Computed values

Pb3CdSSe3 in Cm | GGA-PBEsol | bulk modulus B_0: 57 GPa
Pd2Ag in I4/mmm | EAM (force field) | bulk modulus B_0: 153 GPa
BaCuZn3 in Pm-3m, on the lattice of BaPtZn3 | HSE | bulk modulus B_0: 34 GPa
Mg2ZnGeO4 in C2/m | MACE-MPA-0 (machine-learned potential) | bulk modulus B_0: 138 GPa
MgNi2Si3 in I4/mmm | PET-OMat-S (machine-learned potential) | bulk modulus B_0: 114 GPa
Ca2MgAuN in P4/mmm | DFT-LDA | bulk modulus B_0: 76 GPa
NiAgPt5 in R3m | PET-OMat-S (machine-learned potential) | bulk modulus B_0: 203 GPa
TaV3Co4Si4 in Pm | PET-OMat-S (machine-learned potential) | bulk modulus B_0: 210 GPa